Computed values

formula	space group	case	functional	remark	result
cubic HfN (hafnium(III) nitride)	Fm-3m	hafnium-site ruthenium	DFT (r2SCAN)	-	Bader charge of Ru -0.07 e; magnetic moment of Ru 0.0 μB; relaxation volume 4.0 Å³; shortest Ru-N distance 2.04 Å; shortest Ru-Hf distance 2.52 Å
CH₂NH* → CH₂N* + H* on Ru(10-15)	-	-	optB88-vdW//rev-vdW-DF2	not checked against measurements	reaction energy (each species adsorbed separately) -0.21 eV